Simulation summary

compound & symmetry & case & method & result \\
\hline
rhombohedral ordered Sn$_{0.25}$Ge$_{0.75}$ & No. 160 & ε_[0001] = -2%, uniaxial & DFT-PBE & calculated E$_{gap}$ 0.00 eV \\
monoclinic ordered Sn$_{0.75}$Ge$_{0.25}$O$_2$ & No. 12 & - & DFT-PBEsol & V/N 11.5 Å³ per atom \\
orthorhombic GaIn$_2$PAs$_2$ & No. 71 & - & DFT (r2SCAN) & calculated E$_{gap}$ 0.00 eV \\
PtSe$_2$ (platinum selenide) & - & free-standing 2D crystal, in-plane strain: +2%, biaxial & DFT (r2SCAN) & valence band maximum below the vacuum level 5.97 eV \\